DFT results

r2SCAN predicts that Sr2Ca4Te3Se3 in C2/m has a density of 4.269 g/cm³, a mean distance to the nearest neighbour of 3.059 Å, a lattice constant a of 7.702 Å, a lattice constant b of 13.32 Å, a lattice constant c of 7.681 Å and a β of the conventional cell of 109.4 °.